| formula | case | method | remark | Bader charge of the attacked Sr [e] | Bader charge of the leaving O [e] | Bader charge of the molecule's attacking H [e] | Bader charge of the transferred H [e] |
|---|---|---|---|---|---|---|---|
| a-SrTiO₃ | reaction Sr-O + H2 → Sr-H + H-O of one molecule with one Sr-O bond, at one 2.55 Å bond picked for a low transition state, with the attacked Sr bonded to 8 O, and the leaving O to 2 Ti and 2 Sr at angles of 99°, 118° and 155° to the bond, at the transition state | r2SCAN+rVV10 | a learned potential made the glass; other bonds change too; reducing the cations instead may be far more favourable; the attacked bond doesn't fully break | 1.63 | -1.28 | -0.45 | 0.35 |